DFT results

Q: What does r2SCAN+rVV10 give for SrCrSnAs2 [R-3m, rhombohedral] (remark: the magnetic order is undecided)?
A: The net magnetic moment μ is 0.8 Bohr magnetons per atom.